Simulation summary

Q: What does PBE give for hexagonal WC (P-6m2) (-1.5% biaxial strain in the (0001) plane)?
A: The ε⊥ (normal to the (0001) plane) is 0.566 %.

Q: What does SevenNet-0 (machine-learned potential) give for MoIrO5 (Amm2, orthorhombic) (+1.6% isotropic strain within the (001) plane)?
A: The energy relative to the unstrained structure is 8.790 meV per atom and the half-trace of the in-plane stress tensor (compression negative) is 6.177 GPa.

Task: estimate the PET-MAD-S 1.6 (machine-learned potential) result for Ge5C3 (Pm, monoclinic).
Answer: formation energy from the elements 0.57 eV per atom

Q: What does MACE-MPA-0 (machine-learned potential) give for SnCuNiCo (P2_1/m, monoclinic) (+1.5% strain applied along the [001] axis)?
A: The energy relative to the unstrained structure is 1.531 meV per atom and the uniaxial tensile stress (negative in compression) is 2.330 GPa.

Task: estimate the MACE-MPA-0 (machine-learned potential) result for Ni2CoSi6 (Immm, orthorhombic) (biaxially strained by -2.4% in the (001) plane, cell otherwise fixed).
Answer: energy relative to the unstrained structure 22.48 meV per atom and half-trace of the in-plane stress tensor (compression negative) -12.26 GPa

Task: estimate the PBE result for Cd5S2Se2Te (I-4m2).
Answer: minimum optical phonon frequency ω_min at the Γ point (imaginary modes negative) 27.07 cm^-1

Q: What does PET-OMAD-S (machine-learned potential) give for GaInAsSb (P3m1, trigonal)?
A: The formation energy from the elements is -0.13 eV per atom.

Task: estimate the PET-OMat-S+D3(BJ) (machine-learned potential) result for caesium cadmium fluoride (Pm-3m, cubic) (remark: without LO-TO splitting).
Answer: highest-frequency Γ mode without LO–TO splitting 360 cm^-1

Q: What does PET-OMAD-S+D3(BJ) (machine-learned potential) give for ordered In0.75Ga0.25Te (P3m1, trigonal)?
A: The elastic stiffness c44 is 11.63 GPa.

Q: What does PBE give for a sheet of GaSb (remark: doubtful)?
A: The DOS within ~0.2 eV of EF is 0.211 states/eV per atom.

Task: estimate the r²SCAN+rVV10 result for TaMoSe4 (P-6m2) (+1.6% uniaxial strain along [11-20], other dimensions held).
Answer: DOS within ~0.2 eV of EF 0.407 states/eV per atom

Task: estimate the PBEsol result for ScBAlN3 (P3m1, trigonal).
Answer: formation energy from the elements -1.01 eV per atom

Task: estimate the MACE-MPA-0 (machine-learned potential) result for SnFe3 (Fm-3m, cubic).
Answer: Voigt–Reuss–Hill shear modulus 50.46 GPa, polycrystalline Young's modulus (Hill) 137.1 GPa, elastic stiffness c11 191.0 GPa, elastic stiffness c12 146.0 GPa, elastic stiffness c44 85.91 GPa and Voigt-Reuss-Hill Poisson ratio ν_VRH 0.358

Q: What does LDA give for Sn4Ge4Te9S3 (P1) (-1.5% uniaxial strain along [100]) (remark: doubtful: the gap is so narrow that the bands may be inverted)?
A: The hole effective mass (harmonic mean over directions) is 0.643 m₀.

Task: estimate the MACE-MPA-0 (machine-learned potential) result for ordered Na1.5Li0.5O (Pn-3m, cubic).
Answer: formation energy from the elements -1.37 eV per atom

Task: estimate the GFN1-xTB (tight binding) result for AlB4N5 (R3m) (+2% biaxial strain in the (10-10) plane, other dimensions held).
Answer: calculated smallest direct gap 0.698 eV

Task: estimate the PBEsol result for SnTa3Te6 (P6_3/mcm, hexagonal) (remark: doubtful).
Answer: DOS within ~0.4 eV of EF 0.376 states/eV per atom

Task: estimate the HSE06@PBE result for Al5BP6 (Cm, monoclinic) (same cell size and shape as Ga5BP6).
Answer: calculated smallest direct gap 2.218 eV

Q: What does PBE+D3(BJ) give for PtHfS4 (P2/m, monoclinic)?
A: The formation energy from the elements is -0.99 eV per atom.

Q: What does r²SCAN give for NbPbAsO6 (P312, trigonal)?
A: The θD from elastic constants is 371.9 K.

Q: What does optB86b-vdW give for W3V2C2N3 (Pm, monoclinic) (remark: doubtful: it includes the strain energy of another functional's geometry)?
A: The formation energy from the elements is -0.69 eV per atom.

Q: What does HSE06 give for ordered Ge2.5Sn0.5N4 (Pm, monoclinic) (+0.5% isotropic strain within the (100) plane)?
A: The calculated smallest direct gap is 2.669 eV.

Task: estimate the PBEsol result for t-hafnium(IV) oxide (remark: doubtful).
Answer: hole effective mass (harmonic mean over directions) 1.371 m₀

Task: estimate the PET-OMAD-S (machine-learned potential) result for SrB6 (Pm-3m).
Answer: V/N 10.4 Å^3/atom